| Formula | System | Method | Remark | O 1s CLS vs. the same atom with the defect absent [eV] | Initial-state O 1s binding energy shift relative to the same atom in the defect-free structure [eV] | Final-state contribution to the O 1s core-level shift relative to the same atom without the defect [eV] |
|---|---|---|---|---|---|---|
| a-Al2O3 on a-InGaZnO4 | O atom (bonded to 1 H at 0.97 Å, 1 Ga at 1.86 Å and 1 Al at 2.06 Å; bonded to the added H; 0.7 Å into the amorphous InGaZnO4 from the interface) at an O vacancy with added 2 H (charge +4; 1.8 Å into the amorphous InGaZnO4 from the interface) in a stack | PBEsol ΔSCF on HSE06 geometries | atoms' shifts narrowly missed their lab check; one small model of the interface; includes a wider rearrangement of the stack; atoms move off their sites; the passivant doesn't stay bonded at the defect; the defect has rebonded away from its first site | 3.06 | 2.53 | 0.53 |